Computed values

With vdW-DF2, we obtain for AcAg2BSe2S2 (C2) a mixing energy relative to AcAg$_2$BS$_4$ and AcAg$_2$BSe$_4$ in the I222 structure of 2.388 meV atom⁻¹. Calculations on AcAg2BSe3S (P1) with HSE06 hybrid DFT (remark: doubtful) yield a mixing energy relative to AcAg$_2$BS$_4$ and AcAg$_2$BSe$_4$ in the I222 structure of 3.402 meV atom⁻¹.